Computed values

Formula & Space group & Functional & Result \\
\hline
InAl(BO3)2 & No. 155 & r2SCAN & D_calc 4.70 g/cm3; signed distance to the hull of all other phases (positive above) 23 meV/atom; atomization energy per atom 6.15 eV per atom \\
MnAl5(21-30) slab & No. 189 & r2SCAN & surface formation energy 1.15 J/m^2 \\